First-principles data

Calculations on SnO2 (P42/mnm) with Cl on 1.56% of the O sites (8.6×10²⁰ cm⁻³) (periodic array of neutral dopants, at the undoped r2SCAN lattice, site symmetry mm2, no spin-orbit coupling) with r²SCAN (remark: the same calculation in HSE06 missed its lab check; another form is close in energy, and other methods may prefer it) yield a rigid-band blue shift of the absorption edge of the undoped host at the same electron density of 1.279 eV, an optical effective mass m*_opt from rigidly filling the undoped host's conduction band with as many electrons of 0.377 m_e and an unscreened intraband plasma energy ħω_p of the dopant-free host with the Fermi level rigidly shifted to the same electron density of 1.78 eV. With LAK on r2SCAN geometries, we obtain for GaN (P63mc) with Be on 2.78% of the Ga sites (1.2×10²¹ cm⁻³) (periodic array of neutral dopants, at the undoped r2SCAN lattice, no spin-orbit coupling) (remark: the same calculation in HSE06 missed its lab check) a band-filling shift of the absorption edge for as many holes in the rigid bands of the dopant-free host of 0.272 eV, a rigid-band optical mass of the undoped host at the same hole density of 1.46 m_e and an unscreened plasma frequency ħω_p (rigid-band model of the undoped host, same hole density) of 1.07 eV. With TASK on r2SCAN geometries, we obtain for R3m-phase InGaZnO4 doped on the Ga site at W/(W + Ga) = 25 at.% (3.1×10²¹ W atoms/cm³) (Ga/Zn layer-ordered crystal, periodic neutral dopants on Cs sites, pristine r2SCAN cell, no SOC) (remark: the same calculation in HSE06 missed its lab check; another form is close in energy, and other methods may prefer it; dopant states pin the Fermi level, so the carrier count is an estimate) a rigid-band blue shift of the absorption edge of the undoped host at the same electron density of 0.721 eV, an optical effective mass m*_opt from rigidly filling the undoped host's conduction band with as many electrons of 0.369 m_e and an unscreened intraband plasma energy ħω_p of the dopant-free host with the Fermi level rigidly shifted to the same electron density of 1.35 eV. Calculations on tetragonal SnO2 (P42/mnm) with 6.25% of the Sn atoms replaced by W (1.7×10²¹ cm⁻³) (neutral dopants on a regular lattice, r2SCAN cell of the dopant-free crystal, SOC off) with r²SCAN (remark: the same calculation in HSE06 missed its lab check; dopant states pin the Fermi level, so the carrier count is an estimate) yield a rigid-band blue shift of the absorption edge of the undoped host at the same electron density of 1.319 eV, an optical effective mass m*_opt from rigidly filling the undoped host's conduction band with as many electrons of 0.382 m_e and an unscreened intraband plasma energy ħω_p of the dopant-free host with the Fermi level rigidly shifted to the same electron density of 1.82 eV. With LAK on r2SCAN geometries, we obtain for GaAs (F-43m) with S on 6.25% of the As sites (1.4×10²¹ cm⁻³) (periodic array of neutral dopants, at the undoped r2SCAN lattice, no spin-orbit coupling) (remark: the same calculation in HSE06 missed its lab check) a rigid-band blue shift of the absorption edge of the undoped host at the same electron density of 0.758 eV, an optical effective mass m*_opt from rigidly filling the undoped host's conduction band with as many electrons of 0.249 m_e and an unscreened intraband plasma energy ħω_p of the dopant-free host with the Fermi level rigidly shifted to the same electron density of 2.76 eV. Calculations on InP (F-43m) with Te on 6.25% of the P sites (1.2×10²¹ cm⁻³) (periodic array of neutral dopants, at the undoped r2SCAN+rVV10 lattice, no spin-orbit coupling) with HSE06 on r2SCAN geometries (remark: this method missed its lab check; the sampled k-points may miss some valleys) yield an optical band gap widening (undoped host, same electron concentration, jellium background) of 1.182 eV, a m*e,opt of the undoped host at matched carrier density with jellium compensation of 0.290 m_e and a Drude plasma frequency of the pristine host with the same electron concentration and a uniform compensating background of 2.41 eV. Calculations on hexagonal ZnO (P63mc) with Lu substituting for 6.25% of the Zn atoms (2.6×10²¹ cm⁻³) (neutral dopants on a regular lattice, r2SCAN cell of the dopant-free crystal, SOC off) with TASK on r2SCAN geometries (remark: the same calculation in HSE06 missed its lab check) yield a rigid-band blue shift of the absorption edge of the undoped host at the same electron density of 1.948 eV, an optical effective mass m*_opt from rigidly filling the undoped host's conduction band with as many electrons of 0.559 m_e and an unscreened intraband plasma energy ħω_p of the dopant-free host with the Fermi level rigidly shifted to the same electron density of 2.55 eV. Calculations on hexagonal GaN (P63mc) with Mg substituting for 2.78% of the Ga atoms (1.2×10²¹ cm⁻³) (neutral dopants on a regular lattice, r2SCAN cell of the dopant-free crystal, SOC off) with TASK on r2SCAN geometries (remark: the same calculation in HSE06 missed its lab check) yield a blue shift of the absorption edge of 0.294 eV, a hole conductivity effective mass of 1.56 m_e and a plasma energy Ep without background dielectric screening of 1.04 eV. Calculations on the F-43m GaAs host with carbon incorporated at 1.56% of the arsenic lattice positions (3.4×10²⁰ cm⁻³) (neutral dopants on a regular lattice, r2SCAN cell of the dopant-free crystal, SOC off) with TASK on r2SCAN geometries (remark: the same calculation in HSE06 missed its lab check) yield a band-filling shift of the absorption edge for as many holes in the rigid bands of the dopant-free host of 0.284 eV, a rigid-band optical mass of the undoped host at the same hole density of 0.385 m_e and an unscreened plasma frequency ħω_p (rigid-band model of the undoped host, same hole density) of 1.11 eV. With TASK on r2SCAN geometries, we obtain for crystalline germanium (Fd-3m) with 6.8×10²⁰ cm⁻³ of arsenic impurities occupying 1.56% of the lattice sites (periodically repeated neutral dopants, lattice constants fixed at the undoped r2SCAN values, no SOC, L-point conduction band edge) (remark: the same calculation in HSE06 missed its lab check) a rigid-band blue shift of the absorption edge of the undoped host at the same electron density of 0.540 eV, an optical effective mass m*_opt from rigidly filling the undoped host's conduction band with as many electrons of 0.166 m_e and an unscreened intraband plasma energy ħω_p of the dopant-free host with the Fermi level rigidly shifted to the same electron density of 2.38 eV. With r²SCAN, we obtain for hexagonal ZnO (P63mc) with Ge substituting for 2.78% of the Zn atoms (1.2×10²¹ cm⁻³) (neutral dopants on a regular lattice, r2SCAN cell of the dopant-free crystal, SOC off) (remark: the same calculation in HSE06 missed its lab check) a rigid-band blue shift of the absorption edge of the undoped host at the same electron density of 1.891 eV, an optical effective mass m*_opt from rigidly filling the undoped host's conduction band with as many electrons of 0.566 m_e and an unscreened intraband plasma energy ħω_p of the dopant-free host with the Fermi level rigidly shifted to the same electron density of 2.39 eV. Calculations on GaAs (F-43m) with Be on 3.7% of the Ga sites (8.1×10²⁰ cm⁻³) (periodic array of neutral dopants, at the undoped r2SCAN lattice, no spin-orbit coupling) with LAK on r2SCAN geometries (remark: the same calculation in HSE06 missed its lab check) yield a blue shift of the absorption edge of 0.460 eV, a hole conductivity effective mass of 0.437 m_e and a plasma energy Ep without background dielectric screening of 1.60 eV. With HSE06 on r2SCAN geometries, we obtain for ZnO (P63mc) with Sc on 2.78% of the Zn sites (1.2×10²¹ cm⁻³) (periodic array of neutral dopants, at the undoped r2SCAN lattice, no spin-orbit coupling) (remark: this method missed its lab check) a rigid-band blue shift of the absorption edge of the undoped host at the same electron density of 1.320 eV, an optical effective mass m*_opt from rigidly filling the undoped host's conduction band with as many electrons of 0.447 m_e and an unscreened intraband plasma energy ħω_p of the dopant-free host with the Fermi level rigidly shifted to the same electron density of 1.90 eV. Calculations on the F-43m GaAs host with carbon incorporated at 3.7% of the arsenic lattice positions (8.1×10²⁰ cm⁻³) (neutral dopants on a regular lattice, r2SCAN cell of the dopant-free crystal, SOC off) with r²SCAN (remark: the same calculation in HSE06 missed its lab check) yield a band-filling shift of the absorption edge for as many holes in the rigid bands of the dopant-free host of 0.471 eV, a rigid-band optical mass of the undoped host at the same hole density of 0.413 m_e and an unscreened plasma frequency ħω_p (rigid-band model of the undoped host, same hole density) of 1.65 eV. With LAK on r2SCAN geometries, we obtain for InGaZnO4 (R3m) with [Zr_Ga] = 4.9×10²⁰ cm⁻³ (4% of all Ga sites) (gallium and zinc occupying different crystal layers, neutral dopant superlattice, r2SCAN cell parameters of the undoped host, SOC excluded) (remark: the same calculation in HSE06 missed its lab check) a rigid-band blue shift of the absorption edge of the undoped host at the same electron density of 0.766 eV, an optical effective mass m*_opt from rigidly filling the undoped host's conduction band with as many electrons of 0.359 m_e and an unscreened intraband plasma energy ħω_p of the dopant-free host with the Fermi level rigidly shifted to the same electron density of 1.37 eV. Calculations on InAs (F-43m) with Te on 1.56% of the As sites (2.8×10²⁰ cm⁻³) (periodic array of neutral dopants, at the undoped r2SCAN+rVV10 lattice, no spin-orbit coupling) with r²SCAN (remark: the same calculation in HSE06 missed its lab check) yield a rigid-band blue shift of the absorption edge of the undoped host at the same electron density of 1.291 eV, an optical effective mass m*_opt from rigidly filling the undoped host's conduction band with as many electrons of 0.233 m_e and an unscreened intraband plasma energy ħω_p of the dopant-free host with the Fermi level rigidly shifted to the same electron density of 1.28 eV.